With r2SCAN+rVV10, we obtain for the reaction SiH3CH3(g) → SiH2CH3* + H* (dissociative adsorption) at the two atoms of one dimer (bare Ge and bare Ge) on clean Ge₀.₈₇₅Sn₀.₁₂₅(001)-(2×1) strained to Ge (−1.9%) (2.56 nm² supercell) (remark: one random arrangement of the alloy) a d(Si–Ge) at the TS (bond formed) of 2.76 Å, a d(H–Ge) at the TS (bond formed) of 1.65 Å, a TS bond length of the Si–H bond that is cleaved of 1.80 Å and a lower bound on ν‡ (imaginary mode, absolute value) of 303 cm⁻¹.